First-principles data

| crystal | case | theory | remark | NQCC C_Q for ¹⁷O [MHz] | electric field gradient asymmetry parameter |
|---|---|---|---|---|---|
| non-crystalline InGaZnO4 formed by cooling at 270 kelvin per picosecond | O atom (bonded to 1 Ga and 2 Zn; 2.89 Å from the defect) at an O vacancy (charge 0; the missing O was bonded to 1 Ga and 2 Zn; nearest metals Ga at 1.5 Å, Zn at 1.7 Å, Zn at 1.9 Å, Ga at 2.7 Å and Ga at 2.7 Å) | r²SCAN | such values missed their lab check; a learned potential made the glass; includes a lasting rearrangement of the glass | 5.82 | 0.07 |